First-principles data

| Crystal | System | Method | Remark | Result |
|---|---|---|---|---|
| reaction Rh(EtCp)(chd)* → Rh(chd)* + (EtCp)* on Rh(211) precovered with 7.9 NH per nm² | 1.78 nm² cell, chd: 1,3-cyclohexadiene | RPBE//rev-vdW-DF2 | only an estimate, as no saddle converged; the reactant is unbound in this method, so this means little | intrinsic activation energy of the surface step, from the adsorbed reactant 2.58 eV |
| carbon-depositing step CCCH2CC(O)O* → CCH2CC(O)O* + C* on the (100) face of iridium | - | rev-vdW-DF2 | this method missed its lab check | intrinsic activation energy of the surface step, from the adsorbed reactant 0.83 eV |
| the reaction Ru(chd)(CO)3* → Ru(chd)(CO)2* + CO* on Ru(0001) precovered with 7.5 CO per nm² | 1.59 nm² cell, chd: 1,3-cyclohexadiene | optB88-vdW//rev-vdW-DF2 | the same calculation in rev-vdW-DF2 missed its lab check on clean surfaces' barriers | intrinsic activation energy of the surface step, from the adsorbed reactant 0.18 eV; E_TS relative to the gas-phase reactant -2.86 eV; transition-state destabilisation relative to the clean surface, both energies referenced to the gas (positive = less stable) 0.48 eV |
| CH3OH(ad) → CH2OH(ad) + H(ad) on Cp/Mo(321) (Cp precoverage 2.4 × 10¹⁴ cm⁻²) | 1.67 nm² surface supercell | optB88-vdW//rev-vdW-DF2 | the same calculation in rev-vdW-DF2 missed its lab check on clean surfaces' barriers; the layer has a lower arrangement that the search missed | intrinsic activation energy of the surface step, from the adsorbed reactant 0.89 eV; E_a of the reverse step, with the products adsorbed apart as the reference 1.14 eV |
| SiICH3* → CH3* + SiI* on the Mo/Si-terminated tetragonal MoSi2(110) surface | - | rev-vdW-DF2 | this method missed its lab check | intrinsic activation energy of the surface step, from the adsorbed reactant 1.71 eV |
| Cu(dmap)2* → Cu(CH3N(CH3)CH2CH(CH2)O)(dmap)* + H*, θ-CuAl2(001) (Al-terminated), 5.5 C2H5 nm⁻² precoverage | 1.83 nm² cell, dmap: 1-dimethylamino-2-propoxide | optB88-vdW//rev-vdW-DF2 | the same calculation in rev-vdW-DF2 missed its lab check on clean surfaces' barriers; the surface itself rearranges; the layer rearranges into a higher form than its reference, and a lower one may exist; an adsorbed state may be short-lived; it may split as it lands | intrinsic activation energy of the surface step, from the adsorbed reactant 1.48 eV |
| Al(iPr-amd)(C2H5)* → Al(C2H5)* + iPr-amd* on the Al-terminated NiAl(100) surface | iPr-amd: N,N'-diisopropylacetamidinate | r2SCAN+rVV10//rev-vdW-DF2 | the same calculation in rev-vdW-DF2 missed its lab check; DFT didn't follow the whole path | intrinsic activation energy of the surface step, from the adsorbed reactant 1.07 eV |